DFT results

## MnNi2Zn (space group Pmmm), [010]–[100] shear strain: +4.5%
r²SCAN+rVV10 results
density of states within about 0.2 eV of the Fermi energy: 0.358 states/eV per atom
average electron speed at the Fermi level: 5.840 10⁵ m/s
spin polarization around the Fermi energy: -0.17 %
maximum atom-resolved spin moment: 3.723 Bohr magnetons

## Li5MoNAs2 (space group P4/mmm)
r2SCAN meta-GGA results
density of states within about 0.2 eV of the Fermi energy: 0.348 states/eV per atom
modulus of rigidity (Hill average): 52.25 GPa
isotropic Young's modulus in the Voigt–Reuss–Hill (VRH) scheme: 127.6 GPa
elastic tensor component C11: 108.8 GPa
elastic tensor component C12: 49.77 GPa
elastic tensor component C13: 30.93 GPa